* Ba2SrTi3O9 (P4mm): rigid-ion Morse (force field) (remark: doubtful) volume 12.6 Å³ per atom
* TiSiO4 (Cmmm, orthorhombic), biaxially strained by +1.5% in the (001) plane: rigid-ion Morse (force field) volume 9.5 Å³ per atom